Calculated properties

We ran r²SCAN-D4//PBE0-D3(BJ) on the gas-phase reaction Sc(iPr)3 → Sc(iPr)2 + iPr (remark: not checked against measurements) and found that its bond strength as the dissociation enthalpy at T = 298 K is 244.7 kJ/mol.
When the Fe_i defect in indium gallium zinc oxide in R3m (ordered structure, charge state +3, 5 unpaired electrons, phonon-carrier scattering neglected, defect concentration 1×10²⁰ cm⁻³, directionally averaged) is calculated with HSE06 (partly with r²SCAN force constants) + T-matrix and Boltzmann transport (remark: the same calculation in r2SCAN missed its lab check on dopants that give free carriers; the defect's scattering is probably a little low; leaves out scattering by the defect's spin or reorientation; the real, disordered material conducts heat much less well), the phonon thermal conductivity at room temperature including only the defect's force-constant perturbation and not its mass is 16.5 W m-1 K-1.
When the Zn_Si-N_Si complex in silicon (charge 0, spin 1/2, about Cs symmetry, nucleus: Si with 4 Si at 2.36 to 2.37 Å, 3.85 Å from the atom with the most spin, mean of 2 alike) is calculated with HSE, the Voronoi atomic spin population ρ is 0.017 electrons, the s-projected spin magnetization within the atom's PAW sphere is 0.001 electrons and the site-projected net spin of p character (PAW sphere) is 0.008 electrons.
When the ligand redistribution TaF5(g) + BH3(g) → TaHF4(g) + BH2F(g) is calculated with ωB97M-V//ωB97X-D3(BJ) (remark: not checked against measurements), the molar reaction enthalpy ΔrH at T = 298 K is 20.4 kJ/mol, the reaction Gibbs energy ΔrG at 100 °C and 1 bar is 11.2 kJ/mol, the reaction Gibbs energy ΔrG at 200 °C and 1 bar is 8.8 kJ/mol, the reaction Gibbs energy ΔrG at 300 °C and 1 bar is 6.5 kJ/mol and the reaction Gibbs energy ΔrG at 400 °C and 1 bar is 4.2 kJ/mol.
We ran r²SCAN+rVV10 on an inhibitor layer of butylamine (bound by BuNH2 → C4H10N* + ½ H2) on bare (110) face of molybdenum (in-plane cell area 1.54 nm²) (remark: this method missed its lab check on layers' densities and losses) and found that its saturation coverage, until sites run out or further molecules gain over 1.2 eV less than the first is 5.9 molecules per nm².
We ran transition-state theory with Eckart tunneling on ωB97M-V//ωB97X-D3(BJ) on the ligand redistribution MoOF4(g) + AlH3(g) → MoH(O)F3(g) + AlH2F(g) (remark: not checked against measurements; in ωB97M-V at 300 °C it's limited by collisions, so only an upper bound; overstated, as the saddle lies below the reactants; the pair may be trapped as a complex) and found that its log10 of the per-collision reaction probability at 100 °C in the high-pressure limit is 0.0, its log10 of the per-collision reaction probability at 200 °C in the high-pressure limit is 0.0, its log10 of the per-collision reaction probability at 300 °C in the high-pressure limit is 0.0 and its log10 of the per-collision reaction probability at 400 °C in the high-pressure limit is 0.0.
When an O atom (bonded to 2 In and 1 Ga; to 3 In and 1 Ga without the defect; 2.05 Å from the defect) at an O vacancy (charge 0; the missing O was bonded to 4 In; nearest metals In at 1.9 Å, In at 2.1 Å, In at 2.3 Å, In at 3.0 Å and Ga at 3.2 Å) in amorphous oxide of In and Ga in the atomic ratio 3:1 is calculated with r²SCAN (remark: not checked against measurements; a learned potential made the glass; it may ionize in a larger cell; with the core hole its sign may differ), the initial-state O 1s core-level binding energy shift relative to the O average in the defect-free film is 0.17 eV and the O 1s binding energy shift in the initial-state approximation, relative to the same atom without the defect is 0.14 eV.
We ran r²SCAN on the V_Sc-V_O complex in cubic scandium oxide (-1 charge state, on the scandium site with 6 oxygen neighbors between 2.08 and 2.16 Å) (remark: such values missed their lab check) and found that its O 1s binding energy shift from the defect-free crystal in the initial-state approximation, for one atom 2.3 Å from the defect centre (lower value of 2 site types at this distance) is -0.86 eV, its O 1s BE shift vs. defect-free bulk in the initial-state approximation (single atom 2.3 Å from the defect centre, higher-valued of 2 environments at this distance) is -0.63 eV, its ΔEB(O 1s) w.r.t. perfect bulk (initial-state approx., 1 atom, 2.8 Å from defect center) is -0.96 eV, its ΔEB(O 1s) w.r.t. perfect bulk (initial-state approx., 1 atom, 2.9 Å from defect center) is -1.01 eV, its ΔEB(O 1s) w.r.t. perfect bulk (initial-state approx., 1 atom, 3.2 Å from defect center) is 0.19 eV and its ΔEB(O 1s) w.r.t. perfect bulk (initial-state approx., 1 atom, 3.3 Å from defect center) is -0.96 eV.
When monoclinic (P21/c) Hf0.25Zr0.75O2 with Ce on 3.12% of the cation sites (stress-free, one quasi-random Zr24Hf7CeO64 cell) is calculated with r²SCAN+rVV10, the effective coordination number of O is 3.4 and the average bond length lav of O is 2.143 angstrom.
We ran ωB97M-V/C-PCM//B3LYP-D4 on the aqueous cleavage of the Ge-Si bond of Ge(OSiH3)3-SiH3 (a cluster model of SiGe under its native oxide) by water (extra explicit H2O: 3, medium: pure water, path: associative, not the lowest found) (remark: this method missed its lab check; ωB97M-V's barriers for Ge and SiGe are far above those from measured etch rates) and found that its overall free-energy barrier ΔG‡ (25 °C, largest climb from the reactants or any earlier minimum) is 204.3 kJ/mol.
When P42/nmc-phase ZrO2 whose cation sites are 3.12% Gd and whose anion sites are 1.56% F (fully relaxed, single Zr31GdO63F SQS) is calculated with r²SCAN+rVV10 (remark: not checked against measurements), the mean optical dielectric constant is 5.05.
We ran r²SCAN on HSE06 geometries on a vacancy of Ga next to a vacancy of P in zinc-blende GaP in F-43m (charge -1, spin 1/2, about Cs symmetry, nucleus: Ga with 4 P at 2.36 to 2.39 Å, 6.78 Å from the atom with the most spin) (remark: this charge is never the stable one) and found that its Voronoi atomic spin population ρ is 0.006 electrons.
When the reaction MoO2Cl2 → MoO2Cl2* (between the inhibitors) at a full inhibitor layer of (dimethylamino)trimethylsilane (bound by SiMe3(NMe2) → SiC5H14N* + ½ H2; 1.9 per nm²) on bare (0001) face of ruthenium (1.57 nm² slab cell, gas phase at 10 Pa) is calculated with transition-state theory on rev-vdW-DF2//r²SCAN+rVV10 (remark: not checked against measurements; a lower path may exist; from a constrained structure, not a true saddle; the inhibitors move aside, over an unknown barrier; the product can fall back, so it assumes a further step that takes 1 s; the top may be a constrained point on the way into the layer; with estimated vibrations), the log10(r_net / s⁻¹) per site at 250 °C, competing reactions neglected is 1.9, the log10(r_net / s⁻¹) per site at 400 °C, competing reactions neglected is 1.2 and the log10(r_net / s⁻¹) per site at 550 °C, competing reactions neglected is -1.0.
When an adatom of Y on free-standing monolayer h-BN is calculated with HSE (remark: the electrons may not be bound; such values missed their lab check), the E(−/0) - E_VBM is 5.34 eV and the position of the 0/-1 defect transition level relative to E_vac is -1.23 eV.
We ran PBEsol (partly with r²SCAN force constants) + T-matrix and Boltzmann transport on the Au_i defect in germanium (defect charge +1, concentration 1e20 cm⁻³, carrier-phonon scattering not included) (remark: the same calculation in r2SCAN missed its lab check on dopants that give free carriers; the host's gap nearly or wholly closes in this functional; rough, as an atom is too loosely held to be harmonic; sensitive to a small gap between the defect's levels) and found that its mean phonon scattering rate at 0.5 THz due solely to defect-induced IFC changes is 0.073 ns⁻¹, its mean phonon scattering rate at 1 THz due solely to defect-induced IFC changes is 1.9 ns⁻¹, its mean phonon scattering rate at 1.5 THz due solely to defect-induced IFC changes is 110 ns⁻¹, its mean phonon scattering rate at 2 THz due solely to defect-induced IFC changes is 95 ns⁻¹, its mean phonon scattering rate at 3 THz due solely to defect-induced IFC changes is 75 ns⁻¹ and its mean phonon scattering rate at 4 THz due solely to defect-induced IFC changes is 170 ns⁻¹.
When polar orthorhombic (Pca21) HfO2 with Sc on 6.25% of the cation sites and compensating vacancies on 1.56% of the O sites ((001) film, equibiaxial strain -1%, one SQS realization, cell contents Hf30Sc2O63) is calculated with r²SCAN (remark: not checked against measurements), the tr(ε^S)/3 (static, relative) is 20.6, the out-of-plane static dielectric constant at fixed strain is 21.8, the mean optical dielectric constant is 4.68, the static dielectric tensor component ε11 at fixed strain, with 1 along the long axis a is 18.3, the strain-clamped static dielectric constant εbb is 21.6 and the static dielectric tensor component ε33 at fixed strain, with 3 along the polar axis c is 21.8.
When Cl atom elimination upon electron attachment to isolated NiCl2(OH2) yielding NiCl(OH2)⁻ as fragments held weakly together is calculated with B2GP-PLYP-D3(BJ)//ωB97X-D3(BJ) (remark: not checked against measurements; a ground state's spin is unsure), the 0 K thermochemical threshold energy is 3.00 eV.
We ran transition-state theory on RPBE with r²SCAN+rVV10's prefactor on a single Ir adatom at a B-type step on Ir(111) with 50% W in the edge row, at every other site (remark: the same calculation in r2SCAN+rVV10 missed its lab check on barriers; the added element's arrangement is assumed; the prefactor is assumed, and may be tenfold off) and found that its step-down rate per path via exchange with a step-edge atom at 25 °C is 0.0022 s⁻¹, its step-down rate per path via exchange with a step-edge atom at 100 °C is 2.4 s⁻¹, its step-down rate per path via exchange with a step-edge atom at 250 °C is 6900 s⁻¹ and its step-down rate per path via exchange with a step-edge atom at 400 °C is 570000 s⁻¹.
When the reaction OH* + nPrCOOH → C4H7O2* + H2O (nPrCOOH = butanoic acid) on amorphous Al2O3 with 7.2 OH/nm² (in-plane cell area 1.11 nm²) is calculated with r²SCAN+rVV10 (remark: one patch of a glass that a learned potential made; other bonds change too; the slab has a lower form), the length of the Al-O bond created by the reaction, measured in the product is 1.81 angstrom.
We ran ωB97M-V//ωB97X-D3(BJ) on the production of OH⁻ plus IrCl by dissociative attachment of a free electron to vapor-phase IrCl(OH) (remark: not checked against measurements) and found that its 0 K thermochemical threshold energy is 2.07 eV.
We ran PBE0-D3(BJ)/SMD//B3LYP-D4 on Si–N bond cleavage by aqueous H2PO4⁻ in the silicon nitride cluster model Si(NHSiH3)3-NH2 (3 added explicit waters, c(etchant) = 1 mol/L, along the associative path) (remark: this method missed its lab check; the change with temperature is unreliable; ωB97M-V's Si-N barriers are far below those from measured etch rates) and found that its log10 of the per-bond transition state theory rate in s⁻¹ at 80 °C in 1 M etchant is 5.6 and its log10 of the per-bond transition state theory rate in s⁻¹ at 160 °C in 1 M etchant is 5.0.
When the monoanion [CeF5(H2O)2]⁻ in water solution (pentagonal bipyramid, spin multiplicity 1) is calculated with B3LYP-D4/C-PCM with no outer waters, the highest vibrational wavenumber in the harmonic approximation is 3847 cm^-1.
We ran transition-state theory on r²SCAN+rVV10 on (1-ethyl-1,4-cyclohexadiene)(ethylbenzene)ruthenium adsorbed on bare (110) face of tungsten (1.13 nm² slab cell, gas phase at 10 Pa) (remark: crowded by its periodic images; the adsorbed molecule has a nearly broken bond) and found that its log10 of the equilibrium fractional coverage of the molecular (non-dissociated) precursor state at 250 °C, ignoring its reactions is 0.0.
When the reaction AlI* + H* → Al* + HI* on Al-terminated γ-TiAl(110) is calculated with optB88-vdW//rev-vdW-DF2 (remark: this method puts whole depositions too far uphill), the ΔrE for separately adsorbed species is 2.49 eV.